## non-crystalline InGaZnO4, Ga atom (neighbours O at 1.85, 1.85 and 1.88 Å; nearest metal Ga at 2.78 Å; 1.86 Å from the defect) with the most spin in its sphere at an O vacancy holding one H (charge 0; as H on metal; the missing O was bonded to 1 Ga and 2 Zn; nearest metals Zn at 1.8 Å, Ga at 1.9 Å, Zn at 2.0 Å, Zn at 2.7 Å and Zn at 3.3 Å)
LAK on r2SCAN geometries results
remark: a learned potential made the glass; it may ionize in a larger cell; this form is never the stable one in HSE06
s contribution to the local spin moment in the PAW sphere: 0.132 electrons
on-site p spin magnetisation within the PAW radius: 0.125 electrons
d-orbital spin population in the atom's PAW sphere: 0.003 electrons